Relaxed structures from a DFT study of these cases:
- a regular Ge-Ge bond with added H near the interface of GeO2 on Ge(001)
- a regular Ge-Ge bond near the interface of GeO2 on Ge(001)

They can include metastable forms and reference structures, such as a clean host or a free molecule. Learned potentials proposed many of the starting structures, and made any amorphous part.

A periodic cell (Ge124H7O63, charge -1), relaxed in r2SCAN:
194
Lattice="11.3532 0 0 0 11.3532 0 0.4811 -0.3806 28.5721" pbc="T T T"
O 5 4.824 0.124
H 4.347 9.299 0.064
O 5.808 0.537 0.559
O 3.162 2.808 0.834
O 8.587 8.216 0.789
H 11.154 5.407 1.022
Ge 7.216 1.339 1.308
Ge 2.042 7.416 1.272
Ge 9.772 9.458 1.32
Ge 1.977 1.629 1.465
Ge 4.281 4.01 1.526
Ge 10.186 4.342 1.534
Ge 3.867 9.158 1.49
Ge 7.456 7.1 1.654
Ge 0.203 8.371 2.655
Ge 3.056 11.158 2.728
Ge 8.604 11.167 2.659
Ge 0.18 2.732 2.768
Ge 5.919 2.761 2.83
Ge 2.942 5.617 2.754
Ge 5.738 8.339 2.861
Ge 8.742 5.579 3.026
Ge 10.068 1.244 4.098
Ge 4.493 1.238 4.174
Ge 1.55 4.182 4.207
Ge 7.188 9.84 4.186
Ge 1.52 9.854 4.158
Ge 7.259 4.148 4.317
Ge 4.396 6.891 4.282
Ge 10.218 7.027 4.272
Ge 3.02 2.706 5.549
Ge 8.703 2.67 5.611
Ge 2.959 8.401 5.591
Ge 8.679 8.436 5.584
Ge 0.108 11.232 5.599
Ge 5.811 5.523 5.717
Ge 0.196 5.565 5.7
Ge 5.852 11.236 5.677
Ge 1.563 1.309 6.98
Ge 10.094 4.117 7.045
Ge 7.269 7.001 7.024
Ge 4.394 9.801 7.032
Ge 7.281 1.294 7.076
Ge 4.394 4.085 7.081
Ge 1.603 6.988 7.09
Ge 10.066 9.829 7.063
Ge 8.659 5.553 8.433
Ge 2.968 11.239 8.415
Ge 0.169 2.707 8.451
Ge 5.843 2.697 8.487
Ge 3.005 5.546 8.498
Ge 0.143 8.393 8.472
Ge 5.836 8.396 8.452
Ge 8.67 11.235 8.51
Ge 4.383 1.279 9.862
Ge 10.108 1.306 9.904
Ge 1.564 4.12 9.897
Ge 7.254 4.156 9.882
Ge 4.448 6.969 9.898
Ge 10.061 6.959 9.875
Ge 1.584 9.818 9.867
Ge 7.229 9.81 9.908
Ge 5.766 -0.136 11.298
Ge 11.521 -0.144 11.296
Ge 2.999 2.703 11.307
Ge 8.687 2.76 11.296
Ge 5.839 5.543 11.333
Ge 11.48 5.542 11.288
Ge 3.028 8.416 11.287
Ge 8.646 8.37 11.312
Ge 7.184 1.347 12.624
Ge 1.579 6.979 12.638
Ge 1.6 1.251 12.718
Ge 4.4 4.13 12.749
Ge 10.104 9.78 12.702
Ge 10.09 4.156 12.774
Ge 7.226 6.97 12.77
Ge 4.397 9.817 12.803
Ge 8.591 -0.105 13.948
Ge 11.558 2.679 14.106
Ge 2.942 5.581 14.098
Ge 11.568 8.351 14.112
Ge 5.806 2.69 14.162
Ge 8.674 5.604 14.204
Ge 5.811 8.385 14.227
Ge 2.952 -0.137 14.251
Ge 10.05 1.214 15.362
Ge 1.588 4.127 15.536
Ge 7.367 9.818 15.499
Ge 7.217 4.153 15.562
Ge 4.234 7.029 15.614
Ge 10.165 7.01 15.601
Ge 4.46 1.214 15.651
Ge 1.517 9.76 15.684
Ge 8.906 2.843 16.743
Ge 10.873 10.74 16.725
Ge 9.184 8.869 16.838
Ge 3.296 3.005 16.92
Ge 11.297 5.282 16.929
Ge 5.59 5.454 16.862
Ge 5.982 -0.219 16.959
O 10.01 4.109 17.243
Ge 2.893 8.405 17.26
O 4.506 4.185 17.485
H 6.719 0.805 17.806
O 6.291 6.424 18.172
O 11.073 0.237 18.292
O 8.5 2.094 18.307
H 0.473 5.544 18.32
O 2.52 2.511 18.444
O 1.997 7.366 18.446
Ge 4.635 9.712 18.416
O 7.642 10.062 19.022
O 10.565 7.647 19.177
O 3.945 -0.238 19.272
Ge 9.011 8.809 19.277
O 6.862 3.912 19.549
O 1.259 9.681 19.624
Ge 6.345 7.26 19.722
Ge 0.839 7.97 19.668
O 5.202 8.588 19.674
Ge 8.346 2.984 19.792
H 7.633 10.698 19.751
Ge 11.281 10.802 19.838
Ge 2.725 3.043 20.092
O 9.797 3.888 20.114
O 8.002 7.597 20.112
O 3.972 4.259 20.235
O 9.877 9.941 20.396
O 1.274 3.844 20.624
Ge 5.634 4.431 20.705
Ge 4.035 0.256 20.925
O 0.439 0.684 20.95
O 5.845 6.136 21.003
O 3.081 1.692 21.135
O 8.109 1.871 21.123
O 5.707 0.607 21.345
Ge 11.039 3.843 21.339
O 1.173 7.483 21.34
O 3.503 10.303 21.942
Ge 6.644 1.885 22.081
O 5.937 3.484 22.148
O 10.839 5.326 22.199
Ge 11.391 1.016 22.61
O 10.742 2.633 22.558
O 5.694 8.444 22.556
Ge 0.387 6.717 22.697
O 10.239 -0.142 23.182
Ge 4.441 9.527 23.183
O 10.44 7.552 23.584
O 1.403 0.978 23.708
O 7.051 1.525 23.726
O 3.475 2.905 23.701
O 7.699 6.404 23.663
Ge 6.111 7.167 23.711
O 1.686 6.293 23.815
O 4.653 6.148 23.899
H 3.928 3.662 24.092
O 3.241 8.651 24.104
O 5.073 10.825 24.179
Ge 3.167 6.949 24.489
O 7.987 10.351 24.543
Ge 6.627 0.095 24.625
Ge 2.142 2.271 24.621
Ge 9.235 6.711 24.562
Ge 9.6 -0.304 24.807
O 0.983 3.553 24.864
O 10.005 5.234 25.119
O 6.03 8.201 25.144
H 9.582 0.995 25.587
O 10.459 9.762 25.597
Ge 11.229 4.312 25.963
O 8.731 7.604 26
O 2.793 1.576 26.091
O 3.076 6.681 26.224
O 6.503 0.654 26.282
Ge 7.09 7.979 26.497
O 1.7 10.22 26.455
O 10.389 3 26.789
O 0.477 7.741 26.922
Ge 11.544 9.457 26.897
Ge 2.672 0.161 27.085
O 0.847 5.108 27.197
O 6.391 6.58 27.272
Ge 1.752 6.618 27.396
O 4.222 10.773 27.424
O 6.906 9.42 27.476
Ge 5.964 10.918 27.525
O 8.109 4.318 27.663
Ge 9.367 3.208 28.21
Ge 6.95 5.397 28.44
O 10.837 9.916 28.439
O 1.801 0.599 28.539
O 8.63 1.628 28.525

A periodic cell (Ge124H7O63, net moment 1 μB), relaxed in r2SCAN:
194
Lattice="11.3532 0 0 0 11.3532 0 0.4811 -0.3806 28.5721" pbc="T T T"
O 4.997 4.821 0.106
H 4.333 9.28 0.06
O 5.785 0.571 0.574
O 3.15 2.818 0.823
O 8.567 8.222 0.781
H 11.134 5.424 1.029
Ge 7.208 1.367 1.309
Ge 2.025 7.432 1.293
Ge 9.753 9.463 1.312
Ge 1.958 1.644 1.45
Ge 4.27 4.02 1.513
Ge 10.17 4.353 1.531
Ge 3.852 9.165 1.488
Ge 7.439 7.107 1.654
Ge 8.591 11.179 2.648
Ge 2.931 5.622 2.749
Ge 0.179 8.384 2.659
Ge 3.037 11.169 2.711
Ge 0.162 2.74 2.757
Ge 5.903 2.777 2.83
Ge 5.72 8.346 2.856
Ge 8.723 5.584 3.022
Ge 10.055 1.252 4.09
Ge 4.474 1.245 4.159
Ge 1.534 4.186 4.194
Ge 7.169 9.849 4.169
Ge 1.506 9.868 4.151
Ge 7.243 4.158 4.318
Ge 4.381 6.898 4.277
Ge 10.197 7.031 4.266
Ge 2.999 2.709 5.533
Ge 8.689 2.674 5.603
Ge 2.941 8.409 5.582
Ge 8.652 8.438 5.566
Ge 0.096 11.245 5.592
Ge 5.794 5.532 5.713
Ge 0.179 5.568 5.686
Ge 5.833 11.241 5.661
Ge 1.554 1.317 6.978
Ge 10.082 4.12 7.034
Ge 7.249 7.007 7.022
Ge 4.379 9.807 7.021
Ge 10.037 9.834 7.03
Ge 7.263 1.294 7.06
Ge 4.372 4.088 7.061
Ge 1.582 6.991 7.073
Ge 2.964 -0.108 8.411
Ge 0.158 2.715 8.446
Ge 8.645 5.554 8.421
Ge 5.812 8.401 8.448
Ge 11.461 8.402 8.431
Ge 5.818 2.697 8.458
Ge 2.984 5.545 8.477
Ge 8.65 11.228 8.491
Ge 7.231 4.143 9.848
Ge 1.545 9.818 9.821
Ge 4.385 1.288 9.863
Ge 10.097 1.292 9.877
Ge 1.557 4.127 9.895
Ge 4.413 6.968 9.881
Ge 10.045 6.974 9.851
Ge 7.208 9.815 9.904
Ge 8.656 2.726 11.249
Ge 2.951 8.407 11.244
Ge 5.769 -0.121 11.312
Ge 11.52 -0.142 11.277
Ge 2.99 2.699 11.306
Ge 5.818 5.531 11.291
Ge 11.473 5.575 11.262
Ge 8.629 8.373 11.3
Ge 1.59 1.247 12.721
Ge 7.224 1.326 12.669
Ge 4.403 4.129 12.735
Ge 10.063 4.149 12.666
Ge 1.54 6.997 12.672
Ge 7.187 6.956 12.729
Ge 4.3 9.831 12.723
Ge 10.103 9.781 12.681
Ge 8.687 -0.106 14.008
Ge 11.505 2.705 14.022
Ge 8.65 5.543 14.113
Ge 2.934 5.577 14.081
Ge 5.687 8.378 14.09
Ge 5.821 2.692 14.159
Ge 11.529 8.409 14.158
Ge 2.915 -0.17 14.282
Ge 7.233 9.793 15.317
Ge 10.176 1.21 15.427
Ge 1.594 4.08 15.465
Ge 10.143 6.908 15.515
Ge 4.461 1.237 15.638
Ge 7.225 4.15 15.57
Ge 4.212 7.034 15.596
Ge 1.375 9.836 15.798
Ge 8.329 8.09 16.628
Ge 8.97 2.872 16.725
Ge 5.591 5.471 16.85
Ge 3.304 3.023 16.918
Ge 11.339 5.253 16.851
Ge 5.988 11.125 16.881
Ge 0.633 0.57 16.995
Ge 2.879 8.435 17.236
O 10.075 4.103 17.331
O 4.474 4.244 17.498
H 6.891 0.625 17.77
O 8.719 9.069 18.089
H 0.582 5.678 18.175
O 6.3 6.399 18.212
O 8.666 2.069 18.351
O 2.535 2.538 18.448
Ge 4.648 9.728 18.358
O 10.569 0.178 18.472
H 9.824 0.844 18.473
O 2.113 7.492 18.63
O 3.905 11.08 19.246
O 10.685 7.473 19.42
O 6.85 3.86 19.527
Ge 9.224 8.431 19.629
O 5.47 8.75 19.624
O 0.986 9.814 19.601
Ge 8.351 2.983 19.824
Ge 6.308 7.227 19.754
Ge 0.951 8.059 19.808
Ge 2.691 3.003 20.114
Ge 10.985 10.804 20.062
O 9.734 3.969 20.181
O 3.962 4.177 20.302
O 7.954 7.485 20.32
O 1.231 3.819 20.585
O 9.648 9.833 20.621
Ge 5.629 4.384 20.706
Ge 4.002 0.229 20.901
O 11.497 0.763 21.043
O 5.743 6.106 20.985
O 2.927 1.584 21.104
O 8.129 1.842 21.131
O 5.655 0.676 21.277
Ge 11.03 3.948 21.352
O 1.24 7.738 21.508
O 3.518 10.23 21.884
Ge 6.651 1.858 22.082
O 10.907 5.516 22.052
O 6.006 3.487 22.158
O 10.727 2.822 22.648
O 5.695 8.405 22.565
Ge 11.26 1.167 22.738
Ge 0.439 6.81 22.779
Ge 4.434 9.495 23.169
O 10.07 0.061 23.308
O 3.455 2.892 23.64
O 10.456 7.61 23.629
O 1.337 1.026 23.724
O 7.043 1.481 23.72
O 7.73 6.438 23.696
O 1.722 6.28 23.85
Ge 6.133 7.177 23.769
H 3.97 3.605 24.038
O 4.688 6.143 23.96
O 3.246 8.634 24.114
O 5.043 10.835 24.114
Ge 3.2 6.941 24.547
Ge 6.581 0.076 24.643
Ge 2.158 2.283 24.63
Ge 9.258 6.748 24.61
O 7.943 10.329 24.629
Ge 9.522 -0.277 24.945
O 1.036 3.584 24.914
O 10.075 5.268 25.077
O 6.046 8.243 25.171
O 10.487 9.778 25.567
H 9.467 0.952 25.826
Ge 11.246 4.332 25.988
O 8.745 7.626 26.048
O 2.856 1.55 26.052
O 6.425 0.667 26.282
O 3.093 6.681 26.274
O 1.698 10.231 26.447
Ge 7.097 8.01 26.537
O 10.375 3.022 26.775
O 0.49 7.745 26.884
Ge 11.547 9.458 26.892
Ge 2.669 0.166 27.086
O 0.842 5.125 27.234
O 6.383 6.602 27.274
Ge 1.75 6.635 27.433
O 6.916 9.454 27.507
O 4.201 10.756 27.452
O 8.111 4.353 27.641
Ge 5.94 10.933 27.554
Ge 9.352 3.23 28.203
Ge 6.939 5.407 28.437
O 10.824 9.912 28.424
O 1.776 0.643 28.51
O 8.6 1.655 28.508

A periodic cell (Ge124H7O63, charge +1), relaxed in r2SCAN:
194
Lattice="11.3532 0 0 0 11.3532 0 0.4811 -0.3806 28.5721" pbc="T T T"
O 5.001 4.818 0.108
H 4.344 9.272 0.066
O 5.777 0.577 0.582
O 3.151 2.819 0.825
O 8.564 8.22 0.785
H 11.139 5.423 1.038
Ge 7.204 1.368 1.312
Ge 2.022 7.434 1.294
Ge 9.75 9.462 1.309
Ge 1.957 1.645 1.443
Ge 4.271 4.02 1.513
Ge 10.172 4.351 1.533
Ge 3.854 9.162 1.492
Ge 7.439 7.103 1.659
Ge 8.59 11.178 2.647
Ge 2.931 5.623 2.748
Ge 0.178 8.386 2.66
Ge 3.037 11.17 2.707
Ge 0.165 2.739 2.758
Ge 5.902 2.78 2.834
Ge 5.721 8.343 2.861
Ge 8.725 5.581 3.025
Ge 10.056 1.251 4.088
Ge 4.474 1.245 4.16
Ge 1.536 4.186 4.195
Ge 7.172 9.848 4.172
Ge 1.507 9.869 4.15
Ge 7.244 4.158 4.321
Ge 4.381 6.896 4.279
Ge 10.198 7.031 4.268
Ge 3.003 2.71 5.536
Ge 8.691 2.674 5.602
Ge 2.943 8.41 5.581
Ge 8.655 8.44 5.572
Ge 0.097 11.245 5.591
Ge 5.794 5.531 5.714
Ge 0.182 5.569 5.687
Ge 5.836 11.242 5.661
Ge 1.556 1.316 6.977
Ge 10.085 4.12 7.032
Ge 7.247 7.006 7.021
Ge 4.381 9.808 7.019
Ge 10.044 9.836 7.036
Ge 7.267 1.295 7.06
Ge 4.376 4.089 7.067
Ge 1.586 6.993 7.074
Ge 2.967 -0.107 8.41
Ge 0.162 2.716 8.444
Ge 8.648 5.555 8.417
Ge 5.812 8.402 8.448
Ge 11.472 8.405 8.437
Ge 5.824 2.696 8.462
Ge 2.986 5.548 8.481
Ge 8.655 11.233 8.493
Ge 7.238 4.146 9.85
Ge 10.051 6.972 9.846
Ge 1.557 9.821 9.83
Ge 4.386 1.287 9.863
Ge 10.104 1.298 9.879
Ge 1.56 4.125 9.894
Ge 4.412 6.975 9.888
Ge 7.209 9.815 9.898
Ge 5.771 -0.126 11.307
Ge 11.534 -0.132 11.28
Ge 2.994 2.7 11.305
Ge 8.671 2.739 11.254
Ge 5.818 5.531 11.29
Ge 11.475 5.573 11.259
Ge 2.962 8.416 11.265
Ge 8.638 8.378 11.289
Ge 7.222 1.334 12.646
Ge 1.603 1.253 12.731
Ge 4.402 4.134 12.733
Ge 10.084 4.152 12.686
Ge 1.537 6.991 12.671
Ge 7.201 6.963 12.716
Ge 10.107 9.785 12.671
Ge 4.314 9.843 12.752
Ge 8.709 -0.073 13.983
Ge 11.528 2.707 14.048
Ge 5.826 2.69 14.139
Ge 8.63 5.537 14.114
Ge 2.934 5.581 14.084
Ge 5.697 8.348 14.099
Ge 11.541 8.426 14.157
Ge 2.921 -0.155 14.307
Ge 7.194 9.871 15.291
Ge 10.188 1.211 15.445
Ge 1.626 4.077 15.492
Ge 10.203 6.838 15.515
Ge 4.479 1.264 15.643
Ge 7.233 4.121 15.565
Ge 4.214 7.023 15.606
Ge 1.385 9.832 15.819
Ge 8.689 8.44 16.504
Ge 8.976 2.863 16.743
Ge 5.632 5.475 16.825
Ge 5.981 -0.193 16.916
Ge 3.361 3.055 16.943
Ge 11.38 5.213 16.918
Ge 0.601 0.535 17.05
Ge 2.895 8.433 17.247
O 10.069 4.106 17.351
O 4.503 4.298 17.555
H 6.917 0.638 17.791
O 6.491 6.501 18.041
O 8.627 9.021 18.146
H 0.584 5.665 18.246
O 8.668 2.062 18.362
O 2.592 2.487 18.433
Ge 4.661 9.727 18.361
O 10.5 0.114 18.48
H 9.783 0.814 18.489
O 2.131 7.508 18.648
O 3.904 11.057 19.254
O 10.714 7.497 19.36
O 6.795 3.828 19.476
O 5.531 8.739 19.574
O 0.976 9.837 19.619
Ge 6.355 7.205 19.654
Ge 9.239 8.382 19.679
Ge 8.305 2.979 19.829
Ge 0.972 8.082 19.826
Ge 2.636 2.946 20.112
Ge 10.955 10.796 20.092
O 9.647 4.01 20.208
O 7.97 7.42 20.329
O 3.891 4.122 20.353
O 1.131 3.739 20.458
Ge 5.575 4.359 20.658
O 9.636 9.793 20.651
O 5.658 6.095 20.808
Ge 3.968 0.21 20.914
O 11.407 0.79 21.041
O 2.827 1.515 21.09
O 8.087 1.835 21.129
O 5.599 0.735 21.264
Ge 10.991 3.954 21.326
O 1.226 7.778 21.526
O 3.525 10.184 21.872
O 10.948 5.546 21.973
Ge 6.614 1.882 22.094
O 6.013 3.533 22.135
O 5.699 8.374 22.575
Ge 11.22 1.192 22.749
O 10.716 2.857 22.651
Ge 0.446 6.81 22.788
Ge 4.439 9.468 23.173
O 10.023 0.099 23.323
O 3.438 2.864 23.606
O 10.453 7.596 23.626
O 1.305 1.025 23.716
O 6.998 1.502 23.73
O 7.733 6.431 23.714
O 1.735 6.263 23.836
Ge 6.139 7.172 23.803
H 3.955 3.583 23.991
O 4.698 6.131 23.979
O 3.249 8.618 24.124
O 5.037 10.831 24.089
Ge 6.561 0.083 24.648
Ge 2.152 2.268 24.622
Ge 9.261 6.742 24.626
Ge 3.204 6.924 24.557
O 7.926 10.342 24.637
O 1.048 3.58 24.925
Ge 9.504 -0.269 24.966
O 10.094 5.262 25.064
O 6.051 8.251 25.191
O 10.485 9.783 25.555
H 9.451 0.949 25.862
O 2.867 1.524 26.028
Ge 11.251 4.324 25.994
O 8.752 7.627 26.06
O 6.398 0.67 26.286
O 3.086 6.663 26.28
O 1.695 10.221 26.449
Ge 7.106 8.018 26.556
O 10.373 3.016 26.776
O 0.484 7.739 26.87
Ge 11.54 9.453 26.884
Ge 2.667 0.157 27.083
O 0.832 5.122 27.247
O 6.388 6.609 27.286
Ge 1.739 6.632 27.435
O 6.927 9.465 27.52
O 4.195 10.744 27.466
O 8.118 4.36 27.642
Ge 5.932 10.933 27.563
Ge 9.352 3.229 28.205
Ge 6.942 5.405 28.441
O 10.819 9.905 28.418
O 1.774 0.654 28.501
O 8.596 1.656 28.512

A periodic cell (Ge124H7O63, charge +1), relaxed in r2SCAN:
194
Lattice="11.3532 0 0 0 11.3532 0 0.4811 -0.3806 28.5721" pbc="T T T"
O 5.014 4.824 0.107
H 4.363 9.27 0.06
O 5.786 0.567 0.597
O 3.166 2.826 0.82
O 8.579 8.228 0.788
H 11.149 5.429 1.021
Ge 7.212 1.37 1.312
Ge 2.031 7.437 1.282
Ge 9.762 9.473 1.306
Ge 1.97 1.652 1.43
Ge 4.285 4.027 1.51
Ge 10.184 4.357 1.524
Ge 3.868 9.164 1.483
Ge 7.454 7.109 1.656
Ge 8.608 11.191 2.644
Ge 0.184 2.751 2.75
Ge 2.947 5.635 2.74
Ge 0.197 8.398 2.652
Ge 3.057 11.179 2.693
Ge 5.921 2.791 2.829
Ge 5.739 8.354 2.856
Ge 8.748 5.594 3.021
Ge 4.494 1.255 4.149
Ge 10.077 1.264 4.081
Ge 1.53 9.881 4.141
Ge 1.557 4.198 4.187
Ge 7.192 9.86 4.166
Ge 7.266 4.169 4.313
Ge 4.401 6.906 4.272
Ge 10.222 7.046 4.261
Ge 3.028 2.726 5.525
Ge 8.717 2.689 5.595
Ge 2.969 8.424 5.573
Ge 8.683 8.458 5.563
Ge 0.121 11.259 5.58
Ge 5.82 5.546 5.706
Ge 0.209 5.585 5.679
Ge 5.859 11.256 5.653
Ge 1.58 1.333 6.961
Ge 10.113 4.137 7.024
Ge 7.278 7.027 7.005
Ge 4.411 9.82 7.012
Ge 10.075 9.852 7.032
Ge 7.293 1.311 7.051
Ge 4.402 4.103 7.058
Ge 1.615 7.007 7.067
Ge 2.989 -0.091 8.389
Ge 0.194 2.733 8.433
Ge 8.679 5.581 8.401
Ge 0.154 8.422 8.434
Ge 5.85 8.418 8.439
Ge 8.685 -0.098 8.485
Ge 5.855 2.715 8.454
Ge 3.02 5.568 8.475
Ge 4.406 1.3 9.84
Ge 7.269 4.179 9.83
Ge 10.082 6.991 9.838
Ge 1.6 9.838 9.825
Ge 10.135 1.321 9.872
Ge 1.593 4.141 9.885
Ge 4.457 6.989 9.879
Ge 7.25 9.832 9.892
Ge 8.709 2.788 11.231
Ge 11.511 5.593 11.249
Ge 0.21 -0.12 11.266
Ge 5.783 -0.115 11.28
Ge 3.038 2.723 11.298
Ge 5.86 5.553 11.29
Ge 3.025 8.442 11.257
Ge 8.674 8.392 11.292
Ge 7.212 1.396 12.573
Ge 1.602 7.006 12.635
Ge 1.634 1.264 12.708
Ge 4.445 4.151 12.736
Ge 10.096 4.205 12.69
Ge 7.237 6.982 12.722
Ge 10.165 9.794 12.671
Ge 4.386 9.841 12.769
Ge 8.622 -0.09 13.861
Ge 0.249 2.774 14.012
Ge 2.984 5.601 14.077
Ge 8.678 5.606 14.148
Ge 0.241 8.368 14.142
Ge 5.87 2.718 14.156
Ge 5.778 8.369 14.151
Ge 3.01 -0.09 14.279
Ge 9.944 1.434 15.204
Ge 7.296 9.872 15.329
Ge 1.649 4.133 15.498
Ge 7.269 4.182 15.575
Ge 10.189 6.927 15.568
Ge 4.294 6.995 15.622
Ge 4.539 1.272 15.673
Ge 1.67 9.693 15.721
H 11.064 0.477 15.918
Ge 9.095 8.859 16.583
Ge 8.943 2.935 16.844
Ge 6.037 -0.213 16.934
Ge 3.344 3.034 16.932
Ge 11.386 5.263 16.915
Ge 5.648 5.451 16.901
Ge 10.995 10.447 16.907
Ge 3.019 8.351 17.325
O 10.186 4.046 17.375
O 4.489 4.259 17.547
H 6.941 0.634 17.826
H 0.632 5.666 18.24
O 6.391 6.451 18.173
O 8.398 8.819 18.219
O 10.712 0.059 18.364
O 8.481 2.151 18.359
O 2.515 2.451 18.381
Ge 4.74 9.714 18.423
O 2.12 7.447 18.632
O 10.703 7.517 19.325
O 3.953 11.063 19.253
O 6.72 3.882 19.557
Ge 9.198 8.362 19.711
O 5.556 8.745 19.671
O 1.075 9.769 19.691
Ge 6.362 7.195 19.765
Ge 0.973 8.025 19.842
Ge 8.23 3.015 19.86
Ge 11.02 10.783 19.977
Ge 2.579 2.93 20.064
O 9.595 4.029 20.206
O 3.826 4.122 20.309
O 1.083 3.735 20.419
O 7.973 7.394 20.465
O 9.687 9.806 20.584
Ge 5.486 4.383 20.723
Ge 3.95 0.213 20.919
O 5.6 6.115 20.919
O 11.406 0.771 20.97
O 2.796 1.509 21.05
O 8.028 1.891 21.175
O 5.57 0.729 21.314
Ge 10.948 3.917 21.307
O 1.251 7.646 21.518
O 3.506 10.192 21.882
O 10.916 5.478 22.031
Ge 6.557 1.907 22.133
O 5.889 3.53 22.196
O 10.687 2.795 22.612
O 5.694 8.391 22.589
Ge 11.197 1.13 22.677
Ge 0.435 6.75 22.805
Ge 4.426 9.477 23.18
O 10.007 0.033 23.266
O 3.393 2.814 23.571
O 10.45 7.571 23.625
O 1.264 0.976 23.682
O 7.716 6.421 23.725
O 6.971 1.515 23.759
Ge 6.126 7.172 23.804
O 1.716 6.242 23.884
H 3.931 3.513 23.965
O 4.684 6.134 23.984
O 3.228 8.615 24.112
O 5.02 10.824 24.124
Ge 2.106 2.22 24.586
Ge 9.25 6.731 24.625
Ge 3.194 6.927 24.563
O 7.916 10.346 24.649
Ge 6.549 0.085 24.663
Ge 9.509 -0.275 24.924
O 1.015 3.542 24.895
O 10.073 5.251 25.085
O 6.038 8.246 25.197
O 10.493 9.787 25.544
H 9.484 0.964 25.792
O 2.832 1.488 25.995
Ge 11.25 4.307 25.981
O 8.75 7.633 26.053
O 6.393 0.673 26.303
O 3.088 6.699 26.294
O 1.71 10.172 26.482
Ge 7.106 8.022 26.551
O 10.381 3.004 26.782
O 11.802 7.722 26.9
Ge 11.528 9.442 26.881
Ge 2.659 0.143 27.078
O 0.857 5.102 27.22
O 6.395 6.613 27.292
Ge 1.731 6.628 27.429
O 6.924 9.463 27.525
O 4.191 10.757 27.496
O 8.13 4.361 27.644
Ge 5.931 10.933 27.574
Ge 9.359 3.225 28.203
Ge 6.955 5.41 28.439
O 10.807 9.917 28.41
O 1.773 0.669 28.493
O 8.598 1.655 28.51
